- Mn2B (space group I4/mcm), (100)-oriented surface, 7.5-Å-thick slab: PET-OMat-S (machine-learned potential) surface energy σ 3.60 J/m²